First-principles data

* wz-GaN with a cation-site La concentration of 16.7%, stress-free, one Ga40La8N48 SQS, homogeneous ferroelectric reversal along the path through the layered-hexagonal nonpolar reference: r²SCAN+rVV10 (remark: this method missed its lab check; real films switch at far lower fields) intrinsic coercive field from the maximum slope of the switching path, forward 32.9 MV/cm, ideal coercive field from the steepest point of the switching energy profile, backward 32.5 MV/cm
* Pca21-phase ZrO2 doped with 12.5% Al and 6.25% Ti (cation-site basis) and containing 3.12% compensating O vacancies (O-site basis), fully relaxed at zero stress, one Zr26Al4Ti2O62 special quasirandom structure, uniform switching path that exchanges the polar and spacer layers: DFT (PBEsol) (remark: the same calculation in r2SCAN+rVV10 missed its lab check; real films switch at far lower fields) intrinsic coercive field from the maximum slope of the switching path, forward 7.6 MV/cm, ideal coercive field from the steepest point of the switching energy profile, backward 7.0 MV/cm